Simulation summary

Task: estimate the DFT-HSE06 result for Al-site Cd (next to 2 As and 2 P) in Al2As3Ga2P in Amm2 (1 out of 8).
Answer: substitution energy E_sub 1.98 eV